First-principles data

According to RPBE on rescaled PBEsol geometries, the step along [1-10] on the (110) surface of Rh (Fm-3m) (unreconstructed, one layer high) (remark: the same calculation in r2SCAN+rVV10 missed its lab check; not converged with the slab's thickness or the k-mesh) has a step formation energy β per unit length extrapolated to infinite terrace width from 5.7–13.2 Å wide terraces of -2.7 meV/Å.